DFT results

Calculations on an O atom (bonded to 4 Zn; 3.11 Å from the defect) at an O vacancy (charge +2; the missing O was bonded to 4 Zn; nearest metals Zn at 2.0 Å, Zn at 2.2 Å, Zn at 2.6 Å, Zn at 2.9 Å and Zn at 3.3 Å) in amorphous gallium-zinc oxide (1:5 Ga:Zn) with HSE06 on r2SCAN geometries (remark: such values missed their lab check; a learned potential made the glass) yield a C_Q(¹⁷O) of -2.46 MHz.
Calculations on an O atom (bonded to 2 Ga; 1.78 Å from the defect) at interstitial H (charge +1; as a hydroxyl; nearest metals Ga at 2.5 Å, Ga at 2.6 Å, In at 2.8 Å, Ga at 2.8 Å and In at 2.9 Å) in amorphous indium-gallium oxide (1:5 In:Ga) with LAK on r2SCAN geometries (remark: such values missed their lab check; a learned potential made the glass) yield a C_Q(¹⁷O) of -4.27 MHz.
Calculations on an O atom (bonded to 2 In and 1 Ga; 2.96 Å from the defect) at an O vacancy (charge 0; the missing O was bonded to 3 In and 1 Zn; nearest metals In at 2.0 Å, In at 2.1 Å, Zn at 2.5 Å, In at 2.7 Å and Zn at 2.9 Å) in amorphous In-Ga-Zn-O (In:Ga:Zn = 3:1:1) with HSE06 on r2SCAN geometries (remark: such values missed their lab check; a learned potential made the glass; it may ionize in a larger cell; the sign means little, as η is near 1) yield a C_Q(¹⁷O) of 3.92 MHz.
With LAK on r2SCAN geometries, we obtain for an O atom (bonded to 3 In and 1 Ga; to 2 In and 1 Ga without the defect; 2.80 Å from the defect) at an O vacancy (charge 0; the missing O was bonded to 4 In; nearest metals In at 2.0 Å, In at 2.1 Å, In at 2.2 Å, In at 2.6 Å and Ga at 3.5 Å) in amorphous In-Ga-Zn-O (In:Ga:Zn = 3:1:2) (remark: such values missed their lab check; a learned potential made the glass; includes a lasting rearrangement of the glass) a C_Q(¹⁷O) of -2.93 MHz.
Calculations on an O atom (bonded to 2 Ga and 1 Zn; 3.67 Å from the defect) at interstitial H (charge +1; as a hydroxyl; nearest metals Ga at 2.4 Å, Ga at 2.4 Å, Ga at 2.5 Å, Ga at 2.9 Å and Zn at 3.1 Å) in amorphous gallium-zinc oxide (5:1 Ga:Zn) with r2SCAN (remark: such values missed their lab check; a learned potential made the glass) yield a C_Q(¹⁷O) of 6.20 MHz and an EFG asymmetry parameter η of 0.18.
With HSE06 on r2SCAN geometries, we obtain for an O atom (bonded to 1 Ga and 2 Zn; 3.72 Å from the defect) at interstitial H (charge +1; as a hydroxyl; nearest metals Ga at 2.4 Å, Ga at 2.5 Å, Zn at 2.8 Å, Zn at 2.8 Å and Ga at 3.0 Å) in amorphous gallium-zinc oxide (1:1 Ga:Zn) (remark: such values missed their lab check; a learned potential made the glass) a C_Q(¹⁷O) of 5.31 MHz.
Calculations on an O atom (bonded to 2 In and 2 Zn; 3.53 Å from the defect) at an O vacancy holding one H (charge +1; as H on metal; the missing O was bonded to 4 In; nearest metals In at 2.1 Å, In at 2.2 Å, In at 2.4 Å, In at 2.8 Å and Zn at 3.7 Å) in amorphous indium-zinc oxide (2:1 In:Zn) with r2SCAN (remark: such values missed their lab check; a learned potential made the glass; the structure isn't a minimum in HSE06) yield a C_Q(¹⁷O) of -2.09 MHz and an EFG asymmetry parameter η of 0.58.
Calculations on an O atom (bonded to 2 In and 2 Zn; 3.53 Å from the defect) at an O vacancy holding two H (charge +2; as one H on metal and a hydroxyl; the missing O was bonded to 3 In; nearest metals In at 2.0 Å, In at 2.1 Å, In at 2.3 Å, Zn at 3.4 Å and In at 3.6 Å) in amorphous indium-zinc oxide (5:1 In:Zn) with r2SCAN (remark: such values missed their lab check; a learned potential made the glass) yield a C_Q(¹⁷O) of 2.13 MHz and an EFG asymmetry parameter η of 0.86.
Calculations on an O atom (bonded to 1 In and 2 Ga at 1.83 to 2.16 Å) in amorphous In-Ga-Zn-O (In:Ga:Zn = 2:1:1) (non-defective cell, melt-quench realization 8) with r2SCAN with semicore states (remark: such values missed their lab check; a learned potential made the glass) yield a C_Q(¹⁷O) of 4.48 MHz.
With r2SCAN, we obtain for an O atom (bonded to 2 Ga and 1 Zn; 3.53 Å from the defect) at interstitial H (charge +1; as a hydroxyl; nearest metals Ga at 2.3 Å, Ga at 2.4 Å, Ga at 2.6 Å, Ga at 3.3 Å and Ga at 3.3 Å) in amorphous gallium-zinc oxide (2:1 Ga:Zn) (remark: such values missed their lab check; a learned potential made the glass) a C_Q(¹⁷O) of 4.65 MHz and an EFG asymmetry parameter η of 0.73.
With r2SCAN, we obtain for an O atom (bonded to 2 In and 1 Ga; 2.68 Å from the defect) at interstitial H (charge +1; as a hydroxyl; nearest metals In at 2.7 Å, In at 2.8 Å, In at 3.0 Å, Ga at 3.2 Å and Ga at 3.3 Å) in amorphous InGaZnO4 of low density (5.53 g/cm³) (remark: such values missed their lab check; a learned potential made the glass; includes a lasting rearrangement of the glass) a C_Q(¹⁷O) of 4.86 MHz and an EFG asymmetry parameter η of 0.59.
Calculations on an O atom (bonded to 1 Ga and 2 Zn at 1.85 to 2.00 Å) in amorphous Ga-Zn oxide (Ga:Zn = 1:2) (defect-free, quenched sample 7) with LAK on r2SCAN geometries (remark: such values missed their lab check; a learned potential made the glass) yield a C_Q(¹⁷O) of 4.03 MHz.
Calculations on an O atom (bonded to 3 In and 1 Ga at 2.11 to 2.22 Å) in amorphous In-Ga-Zn-O (In:Ga:Zn = 2:3:1) (non-defective cell, melt-quench realization 3) with r2SCAN with semicore states (remark: such values missed their lab check; a learned potential made the glass; the sign means little, as η is near 1) yield a C_Q(¹⁷O) of -2.28 MHz.
Calculations on an O atom (bonded to 3 In and 1 Zn; 2.82 Å from the defect) at an O vacancy (charge 0; the missing O was bonded to 3 In and 1 Zn; nearest metals In at 1.7 Å, Zn at 1.8 Å, In at 2.1 Å, In at 2.6 Å and Zn at 3.5 Å) in amorphous In-Ga-Zn-O (In:Ga:Zn = 2:1:2) with r2SCAN (remark: such values missed their lab check; a learned potential made the glass) yield a C_Q(¹⁷O) of -2.80 MHz and an EFG asymmetry parameter η of 0.16.
With LAK on r2SCAN geometries, we obtain for an O atom (bonded to 1 In and 2 Ga; 2.42 Å from the defect) at interstitial H (charge +1; as a hydroxyl; nearest metals Ga at 2.5 Å, In at 2.6 Å, Ga at 2.7 Å, Ga at 2.8 Å and In at 3.2 Å) in amorphous indium-gallium oxide (1:2 In:Ga) (remark: such values missed their lab check; a learned potential made the glass) a C_Q(¹⁷O) of 4.37 MHz.
Calculations on an O atom (bonded to 1 In, 1 Ga and 1 Zn; 3.16 Å from the defect) at an O vacancy holding one H (charge -1; as H on metal; the missing O was bonded to 2 In, 1 Ga and 1 Zn; nearest metals In at 1.7 Å, Ga at 1.8 Å, Zn at 2.3 Å, In at 2.5 Å and Zn at 3.8 Å) in amorphous In-Ga-Zn oxide (In:Ga:Zn = 4:1:1) with HSE06 on r2SCAN geometries (remark: such values missed their lab check; a learned potential made the glass; metals trap two of the electrons, and in HSE06 such forms are almost never as stable as charge +1) yield a C_Q(¹⁷O) of 5.91 MHz.
With HSE06 on r2SCAN geometries, we obtain for an O atom (bonded to 1 In and 2 Zn; 2.71 Å from the defect) at an O vacancy (charge +2; the missing O was bonded to 1 Ga and 3 Zn; nearest metals Zn at 1.7 Å, Zn at 2.4 Å, Ga at 2.4 Å, Zn at 3.0 Å and Ga at 3.3 Å) in amorphous In-Ga-Zn-O (In:Ga:Zn = 1:1:2) (remark: such values missed their lab check; a learned potential made the glass; includes a lasting rearrangement of the glass) a C_Q(¹⁷O) of 3.96 MHz.
With r2SCAN with semicore states, we obtain for an O atom (bonded to 2 Ga and 1 Zn at 1.82 to 2.04 Å) in amorphous In-Ga-Zn-O (In:Ga:Zn = 1:3:2) (non-defective cell, melt-quench realization 8) (remark: such values missed their lab check; a learned potential made the glass) a C_Q(¹⁷O) of 5.63 MHz.
With r2SCAN with semicore states, we obtain for an O atom (bonded to 2 Ga and 2 Zn at 1.91 to 2.07 Å) in amorphous In-Ga-Zn-O (In:Ga:Zn = 1:4:1) (non-defective cell, melt-quench realization 5) (remark: such values missed their lab check; a learned potential made the glass) a C_Q(¹⁷O) of 4.26 MHz.
With LAK on r2SCAN geometries, we obtain for an O atom (bonded to 1 Ga and 2 Zn; to 1 Ga and 3 Zn without the defect; 1.62 Å from the defect) at interstitial H (charge -1; as a hydroxyl; nearest metals Zn at 2.4 Å, Ga at 2.5 Å, Ga at 2.5 Å, Ga at 2.6 Å and Zn at 3.3 Å) in amorphous In-Ga-Zn-O (In:Ga:Zn = 2:1:3) (remark: such values missed their lab check; a learned potential made the glass; metals trap two of the electrons, and in HSE06 such forms are almost never as stable as charge +1; includes a lasting rearrangement of the glass) a C_Q(¹⁷O) of -3.59 MHz.
With r2SCAN, we obtain for an O atom (bonded to 3 In and 1 Ga; 2.85 Å from the defect) at an O vacancy holding one H (charge +1; as H on metal; the missing O was bonded to 2 In and 2 Ga; nearest metals Ga at 1.8 Å, In at 2.2 Å, Ga at 2.3 Å, In at 2.4 Å and Ga at 3.4 Å) in amorphous indium-gallium oxide (2:1 In:Ga) (remark: such values missed their lab check; a learned potential made the glass; the structure isn't a minimum in HSE06) a C_Q(¹⁷O) of -2.55 MHz and an EFG asymmetry parameter η of 0.30.
Calculations on an O atom (bonded to 2 In and 1 Ga; 2.40 Å from the defect) at interstitial H (charge +1; as a hydroxyl; nearest metals Ga at 2.4 Å, Ga at 2.5 Å, Zn at 2.8 Å, In at 3.4 Å and Zn at 3.5 Å) in amorphous In-Ga-Zn-O (In:Ga:Zn = 1:3:6) with HSE06 on r2SCAN geometries (remark: such values missed their lab check; a learned potential made the glass) yield a C_Q(¹⁷O) of 2.30 MHz.
With r2SCAN, we obtain for an O atom (bonded to 2 In and 2 Zn; 2.88 Å from the defect) at an O vacancy with one H 2.6 Å away (charge -1; as H on metal; the missing O was bonded to 2 In and 2 Zn; the metals nearest to the vacant site are In at 1.6 Å, In at 1.9 Å, Zn at 2.6 Å, Zn at 2.7 Å and Zn at 2.9 Å) in amorphous In-Ga-Zn-O (In:Ga:Zn = 5:1:6) (remark: such values missed their lab check; a learned potential made the glass; it may ionize in a larger cell; metals trap two of the electrons, and in HSE06 such forms are almost never as stable as charge +1) a C_Q(¹⁷O) of 1.59 MHz and an EFG asymmetry parameter η of 0.59.
Calculations on an O atom (bonded to 4 In at 2.09 to 2.33 Å) in amorphous indium-zinc oxide (1:1 In:Zn) (non-defective cell, melt-quench realization 5) with r2SCAN with semicore states (remark: such values missed their lab check; a learned potential made the glass) yield a C_Q(¹⁷O) of -3.33 MHz.